Computed values

YScO2(O2) (Cm) by r²SCAN => magnetization M 0.00 μB/atom